DFT results

crystal & symmetry & method & remark & Γ-point LO phonon wavenumber [cm^-1] \\
\hline
β-caesium sulfate & - & LDA & the highest of several in any direction & 1154 \\
Ca(OH)2 & P-3m1 & LDA & the highest of several in any direction & 3651 \\